| Formula | Space group | Case | Functional | Remark | Effective mass of electrons [mₑ] |
|---|---|---|---|---|---|
| HfGeSiO6 | P2 | - | DFT (PBE) | doubtful | 0.69 |
| MgZn3O4 | Cm | +1.5% biaxial strain in the (001) plane | DFT (PBE) | - | 0.20 |
| ordered Hf0.25Ti0.75O2 | C2/m | +3.6% shear strain between [001] and [010] | GLLB-SC | doubtful | 1.23 |
| ordered Mg0.25Cd0.75S0.25Se0.75 | R3m | +3.6% shear strain between [1-100] and [11-20] | optB88-vdW | - | 0.10 |
| Sr2AlTaO6 | P4/mmm | +1.5% biaxial strain in the (110) plane | r2SCAN meta-GGA | doubtful | 0.43 |
| As1 Nb2 O10 Ta1 | Pm | -1% uniaxial strain along [010] | DFT (PBEsol) | doubtful: the gap is so narrow that the bands may be inverted | 0.83 |
| La4 O9 Y2 | C2/m | at 10 GPa | DFT (PBEsol) | - | 1.13 |
| ordered Ba0.5Ca0.5TiO3 | I4mm | on the lattice of BaSrTi2O6 | optB86b-vdW | - | 0.70 |
| O7 Sc1 Si2 Y1 | C2 | +2.4% biaxial strain in the (001) plane | r2SCAN+D3(BJ)-ATM | - | 2.08 |
| ordered Sn0.125Si0.875C | P3m1 | -1.2% biaxial strain in the (0001) plane | r2SCAN meta-GGA | - | 0.39 |
| Ba1 S3 Sn1 | P63/mmc | - | DFT (PBE) | - | 0.65 |
| Cl1 H2 Li1 O1 | Cmcm | - | DFT (PBEsol) | - | 0.46 |
| Al3 B3 In2 N8 | Pm | - | DFT (PBEsol) | - | 0.37 |
| ordered W0.25Mo0.75SSe | Pm | - | GFN1-xTB (tight binding) | doubtful: it relaxed to a cell whose proportions differ from the given one's by over 8% | 0.87 |
| As1 S9 Sb2 Tl9 | P3m1 | +3% biaxial strain in the (11-20) plane, other dimensions held | DFT (PBE) | doubtful | 0.46 |
| cubic perovskite magnesium titanate | - | - | PBE+U | - | 0.31 |
| Cd4SSe2Te | Pm | +1% biaxial strain in the (001) plane | r2SCAN meta-GGA | - | 0.10 |
| Ga2AlN3 | P3m1 | - | PW91 | - | 0.23 |
| Al1 Ga1 In1 N3 | Cm | - | r2SCAN+D3(BJ) | - | 0.18 |
| ordered Hf0.5Zr0.5Se2 | - | 2D sheet, +3% uniaxial strain along a shortest lattice vector | DFT (PBE) | - | 0.31 |
| ordered Zr0.5Ti0.5S2 | P4/nbm | - | GLLB-SC | - | 0.76 |
| Mg1 S3 Se3 Zn5 | Pm | - | DFT (PBEsol) | - | 0.14 |
| Ba2ZrTiO6 | Amm2 | +3% biaxial strain in the (001) plane | GLLB-SC | - | 1.94 |
| Al2 In1 O6 Sc1 | R3 | - | DFT (PBE) | - | 0.42 |